First-principles data

interstitial O near the interface of SiO2 on Si3N4, 1.9 Å into the amorphous SiO2 from interface 1, bonded to 2 Si at charge +2, bonded to 2 Si at charge -2; hybrid DFT (HSE06) (remark: one site in one model; a metastable level; includes a wider rearrangement of the stack; this method missed its lab check); (-1/-2) charge transition level above the a-Si3N4 VBM: 1.17 eV; trap level (-1/-2) below EC of a-Si3N4: 3.28 eV; (-1/-2) charge transition level above the a-SiO2 VBM: 3.58 eV; trap level (-1/-2) below EC of a-SiO2: 3.90 eV